First-principles data

Calculations on a Si atom (bonded to 3 N at 1.79 to 1.97 Å; 0.0 Å from the defect's centre; 2.5 Å into the amorphous Si3N4 from the interface) at a Si dangling bond (backed by three N) (charge -1; 2.5 Å into the amorphous Si3N4 from the interface) in a stack of SiO2 over Si3N4 (model #2) with r2SCAN ΔSCF on HSE06 geometries (remark: atoms' shifts narrowly missed their lab check; one small model of the interface; the frozen core made Si's shifts 12% too large in test molecules) yield a core-level Si 2p binding-energy shift (relative to the mean line inside the amorphous Si3N4 without the defect) of -2.15 eV. With HSE06, we obtain for C on Si's site in zinc-blende SiGe [F-43m] (an ordered alloy, in its lowest form at each charge) (remark: the same atoms are lower as another defect; not checked against measurements) an isotropic principal value of the elastic dipole (positive if it expands the crystal) (charge 0) of -12.3 eV. Calculations on the etch step (*O)3Sn(OH) + HF(g) → (*O)3SnF + H2O(g) (HF replacing OH; Sn in place of the reacting Si atom) on single-silanol-terminated (101) surface of α-cristobalite SiO2 with a hydroxyl density of 4.9 nm⁻² (1.63 nm² cell) with HSE06-D3(BJ)//r2SCAN+rVV10 (remark: the saddle covers only a later part of the step) yield a computed gap of the thin slab with its surface states (at the transition state) of 5.85 eV. With LAK on r2SCAN geometries, we obtain for an O atom (bonded to 2 In and 1 Ga at 1.83 to 2.21 Å) in amorphous InGaO_x (In/Ga = 1/1) (defect-free, quenched sample 3) (remark: such values missed their lab check; a learned potential made the glass) a quadrupole coupling C_Q of ¹⁷O of 4.19 MHz. With r²SCAN, we obtain for an O atom (bonded to 2 In and 1 Ga; 3.00 Å from the defect) at an O vacancy holding one H (charge +1; as H on metal; the missing O was bonded to 1 In and 2 Ga; nearest metals Ga at 1.5 Å, Ga at 2.0 Å, In at 2.5 Å, In at 3.2 Å and Ga at 3.6 Å) in amorphous InGaZnO4 (cooled at 3 K/ps) (remark: such values missed their lab check; a learned potential made the glass; includes a lasting rearrangement of the glass) a quadrupole coupling C_Q of ¹⁷O of 5.24 MHz and a field-gradient asymmetry η of 0.14. Calculations on interstitial O in amorphous In-Ga oxide (In:Ga = 3:1) (at a site where it rests at charge 0 as a peroxide ion, with O bonded to In at 2.13 Å, In at 2.32 Å, In at 2.38 Å, and O bonded to In at 2.14 Å, In at 2.15 Å) with HISS (remark: a learned potential made the glass; not checked against measurements, and a related check on crystals missed; a single hole may be bound too weakly; one site in one model; includes a lasting rearrangement of the glass) yield a transition level below conduction band (0/-1) of 1.12 eV, a transition level below conduction band (-1/-2) of 1.62 eV, a transition level above valence band (0/-1) of 2.13 eV and a transition level above valence band (-1/-2) of 1.62 eV. Calculations on the aqueous reaction of the F⁻ ion with B(OH)2-OSi(OH)3 (a cluster representing borosilicate glass) that breaks the B-O bond (3 further explicit waters, etchant at 1 mol/L, associative path) with DLPNO-CCSD(T)/CBS//B3LYP-D4 plus ωB97M-V/SMD solvation (remark: this method missed its lab check; the change with temperature is unreliable) yield a log10 of the Eyring rate per bond in s⁻¹ (80 °C, 1 mol/L of etchant) of 1.0. Calculations on the aqueous equilibrium [VOCl(OH)(H2O)3]⁺ + Cl⁻ + H⁺ ⇌ [VOCl2(H2O)3]⁺ + H2O with DLPNO-CCSD(T)/CBS//B3LYP-D4 plus ωB97M-V/SMD solvation with no outer waters and a literature proton hydration energy (remark: not checked against measurements, and ωB97M-V/SMD's mean absolute error on binding constants is 8.1 log units) yield a log10 of the equilibrium constant at 25 °C of 1.0. Calculations on a Hf atom (bonded to 4 Br, and to O and 2 Ru of the surface) of intact adsorbed HfBr4 on O-precovered Ru(0001) (0.25 ML, hcp sites, 2×2) (coverage 0.99 per nm²) with r2SCAN ΔSCF on r2SCAN+rVV10 geometries (remark: its lab check passed, but had no case like this; partly dissociated, with a bond stretched by over 18%; its calibration, in a metal, may not carry over; a bond of the surface opens; less sure for a transition metal in a compound) yield a core-level Hf 4f7/2 binding energy (from the Fermi level, calibrated to one measured line) of 15.81 eV. Calculations on Pca21-phase ZrO2 in which Ge fills adjacent cation planes normal to a in turn, on 12.5% of the cation sites (stress-free, Zr28Ge4O64 cell) with r²SCAN (remark: not checked against measurements) yield a computed band gap (counting any defect levels) of 3.95 eV. Calculations on one N2 molecule in amorphous Si3N4 with rev-vdW-DF2 on r2SCAN+rVV10 geometries (remark: not checked against measurements; a learned potential made the glass; for the intact gas, which may also react with the glass) yield a solution energy at the lowest site (from the free gas, negative if bound, median over 5 cells) of 1.23 eV. Calculations on a C atom (in C9H24HfN3; bonded to 3 H and N; one of 3 alike) of the adsorbed product of the step N-H* + Hf(NEtMe)4 → N-Hf(NEtMe)3* + HNEtMe on (10-10) surface of AlN with one NH2 group bound to each outermost aluminum atom and one hydrogen atom to each outermost nitrogen atom (coverage 1.08 per nm²) with r2SCAN on r2SCAN+rVV10 geometries (remark: the product may have lower forms) yield a Bader charge of C (ground state) of 0.35 e, a Bader charge of C (with the core hole, counting its charge) of -0.75 e, an adsorbate's gain of Bader electrons with the core hole (which overstates the charge transfer) of 0.14 and a range of the initial-state C 1s shifts over the like atoms (highest less lowest) of 0.40 eV.